{"formula": "LiBr", "sg": "P4_2/mnm", "xc": "DFT-r2SCAN", "computed electronic band gap [eV]": 5.60, "expt.": "LiBr (NaCl structure, Fm-3m): band gap = 7.6 eV"}